First-principles data

Ti2HfC (Cmmm), (1 0 0) surface, 6.9 Å film by DFT (PBEsol) => work function φ 4.15 eV
MnW3V4 (P4/mmm), (1 1 0) surface, 6.4 Å film by DFT-LDA => work function φ 4.67 eV